DFT results

Crystal & System & Theory & Remark & Result \\
\hline
N at the fcc Cu Σ27 (115) symmetric tilt boundary about [1-10] & 1.0 solute atoms/nm² & RPBE & the same calculation in r2SCAN missed its lab check; may depend on the cell's size & segregation energy from its most stable site in bulk Cu (negative if bound) (most stable site) -0.49 eV \\
Ni diffusion along the coincidence-site-lattice interface between Cu(111) and β-Si₃N₄(0001) & commensurate 9:1 interface supercell, rotated 0°, Si₃N₄ strained -0.3%/-0.3% & RPBE & the same calculation in r2SCAN missed its lab check; an idealized interface & segregation energy from its most stable site in bulk Cu (negative if bound) -0.20 eV \\
migration of zinc in the plane of the coincidence interface between Cu(111) and the N-terminated (111) face of TiN & commensurate 4:3 interface supercell, rotated 30°, TiN strained -2.4%/-2.4% & RPBE & the same calculation in r2SCAN missed its lab check; an idealized interface & segregation energy from its most stable site in bulk Cu (negative if bound) -0.02 eV \\